First-principles data

formula, space group, system, observed, theory, remark, WF [eV]
4H-silver, -, "(11-20) face, t_film = 7.2 Å", Ag (Fm-3m): work function = 4.3 eV (bulk), HSE06, doubtful, 4.03
BeHfSi, P63/mmc, "(11-20) surface, 3.7 Å film", -, r2SCAN, -, 4.34
Mg8PdAu2, Immm, "(001) surface, 6.2 Å film", -, r²SCAN+SOC, -, 3.86
TaNbSn, I4mm, "(100) surface, 12.3 Å film", -, PBEsol, -, 4.00
orthorhombic intermetallic Zr2Co2Al, "Immm, orthorhombic", "(010) face, t_film = 7.8 Å", -, r²SCAN+rVV10, -, 4.27
trigonal intermetallic PdAgSn2, "P-3m1, trigonal", "(10-10) face, t_film = 10.8 Å", -, mBEEF, -, 4.41
orthorhombic intermetallic TiCoAl, "Cmcm, orthorhombic", "(001) face, t_film = 10.0 Å", -, PBEsol, -, 4.14
monoclinic intermetallic SrCa2Cu9, "C2/m, monoclinic", "(100) face, t_film = 4.2 Å", -, PBEsol, -, 3.31
trigonal intermetallic MnNi3Zn2, "P-3m1, trigonal", "(10-10) face, t_film = 7.0 Å", -, HSE06, doubtful, 4.21
rhombohedral intermetallic Ir2CoAl4, "R-3m, rhombohedral", "(0001) face, t_film = 13.3 Å", -, BEEF-vdW, -, 4.62
intermetallic MgYAuAg, -, "thin film exposing the (110) face, thickness ≈ 7 Å, Hg substituted for the outermost Ag", -, r2SCAN, -, 3.57
Y2CuAs2, -, "(11-20) film, about 8 Å thick (on the ordered crystal's own axes), with Ag for the outermost Cu", -, PBEsol, -, 3.77
Ca4Au5In, P4/mmm, "(110) surface, 10.1 Å film", -, HISS, -, 3.10
Sb2AsS2, -, "neutral Vac_Sb (3-fold site) in a sheet, 30-atom host supercell", -, PBEsol, doubtful, 4.31
YAu, -, "(100) film, about 11 Å thick, with Ag for the outermost Au", -, BEEF-vdW, -, 3.48
monoclinic intermetallic Zr2In, "C2/m, monoclinic", "(001) face, t_film = 6.9 Å", -, SOGGA, -, 3.64
intermetallic Pt2Ag3, -, "thin film exposing the (110) face, ~9 Å thick ({210} of the parent cubic lattice), outermost Ag replaced by Cu", -, r2SCAN, -, 4.90
trigonal intermetallic Fe2Ni7, "P-31m, trigonal", "(0001) face, t_film = 6.0 Å", -, r²SCAN+rVV10, -, 4.90
tetragonal intermetallic Nb5Al3, "I4/mcm, tetragonal", "(101) face, t_film = 4.5 Å", -, r²SCAN+D3(BJ)-ATM, -, 3.99
monoclinic HfVS2Te2, "P2/m, monoclinic", "two-dimensional (2D) nanosheet, 1L", -, rev-vdW-DF2, -, 5.24
SrCaAu2Zn2, P-3m1, "(11-20) surface, 9.0 Å film", -, LDA, -, 2.62
cubic CuZnAs (copper zinc arsenide), "F-43m, cubic", "(110) face, t_film = 8.1 Å", -, PBEsol, -, 4.57
Cr8Ru5, -, "(10-11) film, about 8 Å thick, with Ta for the outermost Cr", -, HSE06, -, 4.19
trigonal Nb2CuCS2, "P3m1, trigonal", "(11-20) face, t_film = 8.3 Å", -, LDA, -, 4.69